DFT results

Compound  Symmetry  Method  Charge-current spin polarization P$_j$ (majority spin positive) [%]  Minimum plasma frequency over all directions [eV]  Free-carrier plasma frequency along the direction where it is highest [eV]  ρ × λ [10⁻¹⁶ Ω m²]  ρλ along the best axis [10⁻¹⁶ Ω m²]  (ρλ)_max (worst axis) [10⁻¹⁶ Ω m²]
YIrGe$_2$  Immm  r²SCAN  0.0  2.30  4.53  26.1  13.4  52.6